| formula | symmetry | case | theory | remark | harmonic antimony–carbon stretch constant for the 3 closest carbon atoms [eV/Å²] | Sb–C stretching force constant for the 4th nearest C atom [eV/Å²] |
|---|---|---|---|---|---|---|
| C (carbon) | #227 | Sb on a lattice site (Sb$_{C}$), charge-neutral, 1 unpaired spin | DFT-r2SCAN | rough, as its electronic state depends on the k-points; the force constants are rough; sensitive to a small gap between the defect's levels | 33.7 | 31.4 |